Calculated properties

At the DFT (r2SCAN) level, MgAuAs (Pnma, No. 62) shows an enthalpy of formation of -0.3 eV/atom.